Simulation summary

Task: estimate the r2SCAN+rVV10 result for La4GePTe2 (P2/m, #10).
Answer: formation energy -1.7 eV/atom

Task: estimate the DFT-r2SCAN result for Li2PtP (R3m, #160).
Answer: formation energy -0.8 eV/atom